Calculated properties

At the r2SCAN level, an O atom (neighbours Zn at 1.96 Å (which has 4 O), Zn at 2.05 Å (4 O), In at 2.19 Å (6 O), In at 2.51 Å (5 O); 3.38 Å from the defect) at an O vacancy (charge +1; the missing O was bonded to 3 In; nearest metals In at 1.9 Å, In at 2.0 Å, In at 2.6 Å, Ga at 2.9 Å and In at 3.1 Å) in low-density non-crystalline InGaZnO4 (mass density 5.53 g/cm³) (remark: a learned potential made the glass; this form is never the stable one in HSE06) shows a net s spin on the atom (in its PAW sphere) of 0.007 electrons and a net p spin on the atom (in its PAW sphere) of 0.074 electrons.